DFT results

When a neutral N interstitial in Au4 Ba3 Pd4 (#121) (33-atom simulation cell) is calculated with r2SCAN (remark: doubtful: the average over energy may be far from the value at the Fermi level itself, and can even change the other way), the density of states N(E) averaged over approximately E$_{F}$ ± 0.4 eV is 0.222 states/eV per atom.
When the C2 Ga1 S1 Ti4(11$\bar{2}$0) surface (#187) (7.8 Å thin film) is calculated with HSE06, the density of states N(E) averaged over approximately E$_{F}$ ± 0.2 eV is 0.373 states/eV per atom.
When the iron difluoride(110) surface (#12) (9.2 Å thin film) is calculated with HISS (remark: not the ground state), the calculated E$_{g}$ is 4.08 eV.
We ran PBEsol on the Ge2 Mn1 Pt7(100) surface (#139) (3.9 Å thin film) and found that its spin polarisation of the electronic states near the Fermi level is 2.13 % and its largest on-site spin moment is 3.975 μB.